[HSE] Cr on Mo's site beside O on S's site in free-standing monolayer 2H-MoS2 (remark: such sites, shapes and spins missed their lab check): d(O–Cr) to the nearest neighbour at q = 0 = 1.98 Å, Bader charge on O (q = 0) = -1.08 e, d(Cr–O) to the nearest neighbour at q = -1 = 1.96 Å, Bader charge on Cr (q = -1) = 1.34 e, d(O–Cr) to the nearest neighbour at q = -1 = 1.96 Å, Bader charge on O (q = -1) = -1.08 e